Computed values

- HfZr2NbO8 (space group P-4m2), +1% uniaxial strain along [100]: PBEsol energy relative to the unstrained cell 0.823 meV/atom, uniaxial stress, positive in tension 2.620 GPa